compound  space group  functional  reciprocal of the direction-averaged inverse hole effective mass [m_0]
Zn3CdO4  P-43m, No. 215  mTASK  0.597